{"formula": "a-In2O3", "case": "In atom (neighbours O at 2.12, 2.14, 2.18, 2.21, 2.22 and 2.29 Å; nearest metal In at 3.00 Å; 4.63 Å from the defect) at an O vacancy with one H 3.3 Å away (charge 0; as H on metal; the missing O was bonded to 3 In; the metals nearest to the vacant site are In at 1.6 Å, In at 2.1 Å, In at 2.4 Å, In at 3.1 Å and In at 3.8 Å)", "xc": "HSE06 on r2SCAN geometries", "remark": "a learned potential made the glass; this form is never the stable one in HSE06", "net s spin on the atom (in its PAW sphere) [electrons]": 0.003, "net p spin on the atom (in its PAW sphere) [electrons]": 0.003, "net d spin on the atom (in its PAW sphere) [electrons]": 0.002}
{"formula": "HfO2", "sg": "Pca21", "case": "C on O's site next to Zr on Hf's site, charge +1, spin 1/2, on the O site with 4 Hf at a mean 2.18 Å, about C1 symmetry, nucleus: Zr with 7 O at 1.97 to 2.80 Å and 1 C at 2.25 Å, part of the defect, 2.25 Å from the atom with the most spin", "xc": "DD-PBE0 on HSE06 geometries", "remark": "the isotropic part is numerically unsure by about 3 MHz; the electron may be partly the host's own; the isotropic part lacks core polarization", "isotropic ⁹¹Zr hyperfine coupling a [MHz]": 6.54}
{"formula": "amorphous Si2N2O surface bearing 1.7 NH2 groups, 3.4 OH groups and 3.4 NH groups per square nanometer", "case": "etch step (*N)(*O)2SiF + H2O(g) → (*O)2SiF(OH) + *NH (H2O breaking the Si-N back bond), Si site, starting neighbours F 1.59 Å, O 1.62 Å, O 1.62 Å, N 1.70 Å, the 1.70 Å bond breaks, 1.18 nm² surface cell", "xc": "HSE06-D3(BJ)//r2SCAN+rVV10", "remark": "its edge-sharing tetrahedra may be unusually reactive; one patch of a glass that a learned potential made; one site of one small amorphous model; the path runs on past a lower adduct; the surface is metastable, as it has a lower form", "calculated gap of the thin slab with its surface states (with the products adsorbed) [eV]": 5.17}
{"formula": "zinc-blende indium monoarsenide", "sg": "F-43m", "case": "Co interstitial", "xc": "HSE06", "remark": "a lower state may be missing; a charge may not be stable; this method missed its lab check on levels", "zero phonon line (electron capture at charge +2) [eV]": 0.25}
{"formula": "anatase-type TiO2 with 1 Zn on the Ti sublattice and 1 Zn in interstitial positions per 8 formula units", "case": "most stable of the configurations tested, unstressed", "xc": "r2SCAN+rVV10", "remark": "this method missed its lab check; functionals give different forms of the rutile cell; these methods wrongly put other TiO2 phases below rutile", "energy relative to the rutile phase [meV per formula unit]": 2.0}
{"formula": "Ir(111), with a quarter layer of O in fcc hollows (2×2)", "case": "band of the C-H stretch of CH bonded to two C and Ru (5 modes per cell) at the reacting site after the step RuCp2 → Ru(C5H5)* + C5H5*, 1.0 nm² cell", "xc": "r2SCAN+rVV10", "remark": "such values missed their lab check in r2SCAN+rVV10; the product may have lower forms", "harmonic wavenumber (intensity-weighted mean) [cm-1]": 3232, "anharmonic wavenumber (Morse estimate) [cm-1]": 3106, "harmonic wavenumber with D in place of H [cm-1]": 2404}
{"formula": "H interstitial defect in amorphous SnO2", "case": "sample #3, 156 atoms", "xc": "HISS + transition-state theory with r2SCAN prefactors", "remark": "a learned potential made the glass; the activation energy is too high, to judge by measurements on In-Ga-Zn oxides", "activation energy of the defect's diffusivity (charge +1, 100 to 400 °C) [eV]": 1.18, "log10 of the diffusivity's Arrhenius prefactor in cm²/s (charge +1, 100 to 400 °C)": -2.7}
{"formula": "a single Si adatom on monolayer 1T-ZrS2", "xc": "transition-state theory on PBEsol with r2SCAN+rVV10's prefactor", "remark": "the same calculation in r2SCAN+rVV10 missed its lab check on barriers", "rate per path of hopping in the easiest direction (25 °C) [s⁻¹]": 350, "rate per path of hopping in the easiest direction (100 °C) [s⁻¹]": 39000, "rate per path of hopping in the easiest direction (250 °C) [s⁻¹]": 8.3e+06, "rate per path of hopping in the easiest direction (400 °C) [s⁻¹]": 1.6e+08}
{"formula": "Σ3 (11-1)/(-1-15)[1-10] asymmetric tilt grain boundary in fcc Cu", "case": "39-site bicrystal supercell, smallest width 2.5 Å, 14 Å between boundaries, stretched along the boundary normal at 0 K with lateral dimensions fixed, 450 eV energy cutoff", "xc": "PBEsol", "remark": "not checked against measurements; a rearranged structure's, as it gave way in part first, so it may depend much on the loading steps; usually a few % past an instability", "ideal tensile strength (the highest normal stress) [GPa]": 19.4}
{"formula": "amorphous In-Ga-Zn-O (In:Ga:Zn = 1:1:4)", "case": "O atom (bonded to 3 In and 1 Zn; 3.11 Å from the defect) at an O vacancy with one H 4.2 Å away (charge -1; as H on metal; the missing O was bonded to 4 Zn; the metals nearest to the vacant site are Zn at 1.5 Å, Zn at 1.7 Å, In at 2.1 Å, Zn at 2.7 Å and Zn at 3.3 Å)", "xc": "HSE06 on r2SCAN geometries", "remark": "such values missed their lab check; a learned potential made the glass; it may ionize in a larger cell; metals trap two of the electrons, and in HSE06 such forms are almost never as stable as charge +1", "quadrupole coupling C_Q of ¹⁷O [MHz]": -2.22}
{"formula": "tungsten monocarbide (WC)", "sg": "P-6m2", "case": "Bi dopant on a C site", "xc": "optB86b-vdW on r2SCAN geometries", "remark": "not checked against measurements", "solution energy (against bulk Bi and diamond) [eV]": 11.44}
{"formula": "CH3OH(ads) → CH3O(ads) + H(ads) on Ru(10-15) with 0.6 nm⁻² of preadsorbed para-cymene", "case": "1.69 nm² cell, cymene: p-cymene", "xc": "RPBE//rev-vdW-DF2", "remark": "the search may have missed a lower arrangement of the layer; the clean surface's cell may differ in width", "energy of the transition state less that on the clean surface, both relative to the gas [eV]": 0.30}
{"formula": "4H-carborundum", "case": "S–vacancy complex (S_C–V_Si), 4H polytype, charge +1, spin 3/2, on the hexagonal site of Si and the quasi-cubic site of C, about Cs symmetry, nucleus: S with 3 Si at 2.19 to 2.20 Å, part of the defect, 3.01 Å from the atom with the most spin", "xc": "DD-PBE0 on HSE06 geometries", "remark": "a state with opposed spins is lower; the ground state is unsure", "quadrupole coupling eQVzz/h of ³³S [MHz]": 7.24, "net spin on the atom (in its Voronoi cell) [electrons]": 0.103}
{"formula": "amorphous Si3N4 substrate covered with NH2 at 4.3 per nm² and NH at 4.3 per nm²", "case": "etch step (*N)SiF3 + HF(g) → *NH + SiF4(g) (HF breaking the last Si-N back bond; once the site has reacted with 2 HF; the site also has a dative bond to *NH2), reacting Si initially bonded to three F (1.61, 1.61, 1.63 Å) and two N (1.73, 2.15 Å), breaking the 1.73 Å bond, cell area 1.16 nm²", "xc": "rev-vdW-DF2//r2SCAN+rVV10", "remark": "not checked against measurements; its edge-sharing tetrahedra may be unusually reactive; one patch of a glass that a learned potential made; one site of one small amorphous model; the surface is metastable, as it has a lower form", "reaction energy (from the separated reactants to the separated products) [eV]": -0.45, "reaction energy (from the separated reactants to the adsorbed products, before desorption) [eV]": -1.04, "desorption energy of the gaseous product [eV]": 0.60}
{"formula": "monoclinic ZrO2(-111) hydroxylated to 4.5 bridged OH groups/nm²", "case": "C atom (bonded to 2 H, C and P) of intact adsorbed BuPO3H2, surface coverage 0.75 nm⁻²", "xc": "PBEsol ΔSCF on r2SCAN+rVV10 geometries", "remark": "not checked against measurements; at best metastable, as a reacted form is lower", "core-level C 1s binding-energy shift (relative to C bonded to 2 H, C and P in gaseous BuPO3H2) [eV]": -0.89}
{"formula": "hexagonal lanthanum sesquioxide", "case": "Y–Zr complex (Y_La–Zr_La), charge -1, atom: O with 1 Zr at 2.16 Å, 1 Y at 2.21 Å and 2 La at 2.42 Å, 2.2 Å from the defect", "xc": "r2SCAN", "Bader charge of O (ground state) [e]": -1.41, "change in the Bader charge of O (from the perfect crystal) [e]": -0.05}